Computed values

Task: estimate the PBEsol result for Hf₂CSn MAX phase.
Answer: average DOS within approximately ±0.4 eV of the Fermi level 0.344 states/eV per atom

Q: What does r2SCAN give for Li₅TiNAs₂ (space group #123)?
A: The average DOS within approximately ±0.4 eV of the Fermi level is 0.134 states/eV per atom.

Q: What does r2SCAN give for a zirconium-on-niobium substitution (Zr_Nb) in A15 niobium-three-tin (with 8.33% zirconium) (remark: doubtful: the average over energy may be far from the value at the Fermi level itself, and can even change the other way)?
A: The average DOS within approximately ±0.4 eV of the Fermi level is 1.119 states/eV per atom.

Q: What does PBEsol give for L10 PtZn (space group #123)?
A: The average DOS within approximately ±0.4 eV of the Fermi level is 0.213 states/eV per atom.

Q: What does RPBE give for C15 CaNi₂?
A: The average DOS within approximately ±0.4 eV of the Fermi level is 0.793 states/eV per atom.

Task: estimate the PBE result for P substituting for O (site 3 of 4) in Re2MoO9 (space group Cmmm) (1 in 18).
Answer: average DOS within approximately ±0.4 eV of the Fermi level 0.364 states/eV per atom

Task: estimate the LDA result for platinum diarsenide (space group #164).
Answer: average DOS within approximately ±0.4 eV of the Fermi level 0.427 states/eV per atom

Task: estimate the PBE result for a neutral platinum monovacancy (V_Pt) (site 2 of 3) in PdPtGe (space group #1) (supercell size: 27 atoms).
Answer: average DOS within approximately ±0.4 eV of the Fermi level 0.252 states/eV per atom